Computed values

We ran Tersoff (force field) on ordered Ge0.25Si0.75 (Imm2) (+1% biaxial strain in the (010) plane) and found that its total energy per atom referenced to zero strain is 2.627 meV per atom and its average in-plane stress (tensile positive) is 2.011 GPa. We ran TPSS on an ultrathin sheet of BiSbTe3 (+1.5% uniaxial strain in its plane, at right angles to a shortest lattice vector) and found that its EA is 4.4 eV. When ordered W0.75Mo0.25O3 (P4mm) (-1% biaxial strain in the (001) plane) is calculated with PBEsol, the average in-plane stress (tensile positive) is -4.445 GPa. When HgGeSeTe (P4/mmm) is calculated with LDA, the lowest q = 0 optical phonon frequency ν_opt (minus sign if imaginary) is -126.1 cm-1.